First-principles data

optB86b-vdW gives Cd$_2$SSe in Cm (remark: doubtful: it includes the strain energy of another functional's geometry) an energy of formation of -0.62 eV/atom. r2SCAN+D3(BJ) gives HfZrPtS$_6$ in P3m1 a lowest optical phonon at the zone centre (negative if imaginary) of 22.92 cm⁻¹. hybrid DFT (HSE06) predicts that heazlewoodite (nickel subsulfide) has a density of states within about 0.2 eV of the Fermi level of 0.310 states/eV per atom. r2SCAN+SOC predicts that RuCu3Al4 in Cmmm has a density of states within about 0.2 eV of the Fermi level of 0.314 states/eV per atom.